DFT results

Compound & Symmetry & Method & Refractive index along a* (λ = 589 nm) & Index of refraction along c at a wavelength of 589 nm & Refractive index for 589 nm light polarised parallel to the b-axis \\
\hline
RuCdCsBr₆ & #5 & r²SCAN+rVV10 shifted to the HSE06 gap & 1.91 & 2.22 & 2.58 \\